Calculations on FeHfNS2 (P3m1) with r2SCAN+rVV10 yield a net moment of 0.25 μB per atom.
Calculations on Ga1 Mg1 Pt1 (No. 194) with DFT (r2SCAN) yield an energy of formation of -0.73 eV per atom.
Calculations on the (11-1) surface of Ti2TaO6 (C2/m) with r2SCAN+U yield a surface energy of 1.08 J/m².
With r2SCAN+DMFT at 600 K with a fixed double counting, paramagnetic, we obtain for ZrTi2Fe2Rh3Sn3 (P3m1) a largest instantaneous local moment along one axis by DMFT of 1.86 μB and a paramagnet's largest lasting local moment along one axis by DMFT of 0.92 μB.
Calculations on Al1 Tc1 Ti2 (No. 225) with DFT (r2SCAN) yield an energy of formation of -0.52 eV per atom.
With r2SCAN+U, we obtain for Cu1 F6 Sc1 (No. 8) a largest atomic moment of 1.26 μB, a magnetisation of 0.00 T and a lead of parallel spins over the best other order of -51 meV per magnetic atom.
Calculations on CuMnO2 (C2/c) with r2SCAN+U yield a lead of the best altermagnetic order over the best other of -10.3 meV per magnetic atom.
Calculations on Ge1 Sb2 Se7 (No. 1) with r2SCAN+rVV10 yield a density of 4.98 g/cm³, an energy above competing phases of 31 meV/atom and a cohesive energy of 3.06 eV/atom.
With r2SCAN+U, we obtain for Mg1 O6 Pd1 V2 (No. 15) a volume of 11.2 Å³ per atom.
Calculations on the (001) surface of Al8 Mn4 Th1 (No. 139) with DFT (r2SCAN) yield a work function of 3.60 eV.
Calculations on O6 Ti1 Zr2 (No. 70) with hybrid DFT (HSE06) yield a calculated least direct gap of 4.52 eV.
Calculations on Mg7FeV6O14 (P-1) with r2SCAN+U yield a shear modulus of 118 GPa and a Young's modulus of 289 GPa.
Calculations on Sr2ZnO2(SeO4) (P212121) with DFT (r2SCAN) yield a net moment of 0.00 μB per atom.
With DFT (r2SCAN), we obtain for Ba2 Ge1 P4 Si1 (No. 15) a volume of 25.4 Å³ per atom.
Calculations on O4 W1 Zr1 (No. 113) with DFT (r2SCAN) yield a volume of 12.0 Å³ per atom.
Calculations on Cu1 O3 Y1 (No. 167) with hybrid DFT (HSE06) yield a mean altermagnetic splitting in HSE06 of 0.026 eV.
Calculations on As2 Cu15 O20 (No. 1) with hybrid DFT (HSE06) yield a calculated band gap of 1.87 eV.
Calculations on Fe4 Ge1 O8 (No. 160) with DFT (r2SCAN) yield a largest atomic moment of 3.82 μB, a magnetisation of 0.83 T and a lead of parallel spins over the best other order of -309 meV per magnetic atom.
With DFT (r2SCAN), we obtain for Al1 Ba1 In1 Si1 (No. 14) a volume of 27.2 Å³ per atom.
Calculations on In1 Pb1 S4 Ti1 (No. 62) with DFT (r2SCAN) (remark: the magnetic order is undecided) yield a largest atomic moment of 0.71 μB, a magnetisation of 0.08 T, a size of the spin polarisation at Fermi level of 93 % and a lead of parallel spins over the best other order of 1 meV per magnetic atom.
With DFT (PBEsol), we obtain for C3 Mo2 Ta1 V2 (No. 139) an energy of formation of -0.37 eV per atom.
With AFQMC on the volume (with the RPA's size correction), we obtain for As2 Mg1 O8 Sn1 (No. 12) a bulk modulus by AFQMC of 70 GPa, a volume by AFQMC of 12.17 Å³ per atom and a correction by AFQMC to the volume of -0.7 %.
Calculations on Bi2 O6 Rb1 V1 (No. 9) with r2SCAN+rVV10 yield a density of 6.38 g/cm³, an energy above competing phases of 29 meV/atom and a cohesive energy of 4.76 eV/atom.
Calculations on orthorhombic SrCuO2 with r2SCAN+U yield a volume of 14.3 Å³ per atom.
Calculations on Bi1 Cs1 Te1 Ti2 (No. 107) with DFT (r2SCAN) yield a shear modulus of 15 GPa and a Young's modulus of 39 GPa.
Calculations on Ag1 Ba1 Te2 (No. 14) with DFT (r2SCAN) yield a density of 6.38 g/cm³ and a cohesive energy of 3.46 eV/atom.
Calculations on Nb1 O4 Si1 (No. 1) with DFT (r2SCAN) yield a volume of 12.3 Å³ per atom.
Calculations on Cu1 N1 Sr1 (No. 123) (ISPIN = 1) with DFT (r2SCAN) yield an energy of formation of -0.46 eV per atom.
With r2SCAN+U, we obtain for Mg2HgNi3O6 (R-3m) a calculated least direct gap of 1.30 eV.
With r2SCAN+U, we obtain for La2 Mn1 O6 Sr1 (No. 15) a volume of 14.6 Å³ per atom.
With DFT (r2SCAN), we obtain for Hf3TaRh (I4mm) an energy of formation of -0.30 eV per atom.
Calculations on Mo2CoAs3 (Pnma) with r2SCAN+rVV10 yield a largest atomic moment of 1.23 μB and a lead of parallel spins over the best other order of -43 meV per magnetic atom.